InGa3AlP5 (indium gallium aluminum phosphide) (R3m); DFT (PBEsol); atomic volume: 21.2 Å³ per atom